crystal, symmetry, system, experiment, method, remark, electron band mass [m0]
β-magnesium pyrovanadate, -, -0.5% uniaxial deformation along [010], -, r2SCAN meta-GGA, -, 6.56
monoclinic RuCu₂O₂F₄, "C2/m, no. 12", -, -, GGA-PBEsol, -, 1.43
tetragonal MgCd₆ZnS₈ (magnesium cadmium zinc sulfide), "P4̄2m, no. 111", P = 2 GPa, -, GGA-PBEsol, -, 0.15
monoclinic cadmium metasilicate (CdSiO₃), "P2₁/c, no. 14", +2% uniaxial deformation along [010], -, mTASK, -, 0.42
monoclinic BaSrSnS₄ (barium strontium tin sulfide), "P2₁/m, no. 11", -, -, GGA-PBEsol, doubtful, 0.43
orthorhombic C₆H₃I₃, "P2₁2₁2₁, no. 19", P = 3 GPa, -, mTASK, -, 1.25
CdTiSeO6, P-31c, -, -, mBJ, -, 1.21
rhombohedral ordered Ge₁.₅Si₁.₅C₄, "R3m, no. 160", -, -, r2SCAN meta-GGA, -, 0.27
tetragonal ordered Ba₀.₇₅Ca₀.₂₅S, "P4/mmm, no. 123", -, -, TASK, -, 0.47
triclinic Pb₅SiO₈, "P1̄, no. 2", -, -, LAK, doubtful, 1.42
tetragonal Na₂TlPO₄, "I4̄2m, no. 121", -, -, r2SCAN meta-GGA, -, 0.67
monoclinic Cs₂Rb₂AgAuP₂, "C2, no. 5", shear strain of +2.4% between the [010] and [100] directions, -, TASK, -, 0.51
orthorhombic C₂N₂Te, "Cmce, no. 64", -, -, rVV10, -, 1.09
monoclinic H₆InGaN₂F₆, "Cm, no. 8", "under biaxial strain of +2% in the (001) plane, other dimensions fixed", -, GGA-PBEsol, -, 0.56
GaAl7P2As6, Pm, -, -, r2SCAN meta-GGA, doubtful, 0.33
tetragonal Au₂AlBSe₄, "I4̄, no. 82", at the lattice parameters of Ag₂AlBSe₄, -, HSE06 hybrid DFT, -, 0.11
K2SI3Br3, Fmm2, +0.8% biaxial strain in the (001) plane, -, r2SCAN+D3(BJ), -, 0.31
C22H15Br2O6P, P1, -, -, PBEsol+D3(BJ), doubtful, 4.81
rhombohedral ordered Hf₀.₇₅Ti₀.₂₅O₂, "R3̄m, no. 166", P = 15 GPa, -, GGA-PBEsol, -, 1.99
CsBrCl6, C2/m, -, -, r2SCAN meta-GGA, doubtful, 0.66
monoclinic P₄SO₆, "P2₁/c, no. 14", P = 3 GPa, -, rVV10, -, 1.27
In3Ga5P6As2, R3m, -, -, r2SCAN meta-GGA, -, 0.15
trigonal NaLiHfF₆ (sodium lithium hafnium fluoride), "P312, no. 149", -, -, r2SCAN meta-GGA, doubtful, 4.81
trigonal SrBa₂Te₃ (strontium barium telluride), "P3̄m1, no. 164", -, -, DFT-LDA, -, 0.36
monoclinic carbon (C), "C2/m, no. 12", -0.5% uniaxial deformation along [100], "unstrained C (diamond, Fd-3m): electron mass 0.386 m_e (single crystal, conductivity, time-resolved cyclotron resonance)", GGA-PBEsol, -, 0.44
monoclinic C₂₂H₁₂S₂, "P2₁, no. 4", shear strain of +3% between the [010] and [100] directions, -, rVV10, "doubtful: the cells may differ in a second way, such as a distortion that only some of them made, so their differences needn't come from the stated change", 1.52
hexagonal zinc telluride (ZnTe), "P6₄22, no. 181", -, ZnTe (F-43m): electron mass 0.12 m_e (weighted average over directions), GGA-PBEsol, -, 0.06
monoclinic C₁₀F₈, "P2₁/c, no. 14", "[010] axis strained by +2.4%, remaining dimensions unchanged", -, HSE06+D3(BJ), doubtful, 9.05
monoclinic C₄H₈N₂S₂, "C2/c, no. 15", P = 6 GPa, -, r2SCAN+rVV10, -, 1.60
tetragonal Ca₄PS₂Cl, "I4/mmm, no. 139", -, -, r2SCAN meta-GGA, doubtful, 0.43
monoclinic C₂H₆Hg, "P2₁/c, no. 14", P = 1.5 GPa, -, r2SCAN+rVV10, -, 0.82
monoclinic C₂I₄O₂Pt₂, "C2/c, no. 15", -0.75% (001) biaxial strain, -, optB88-vdW, doubtful, 1.93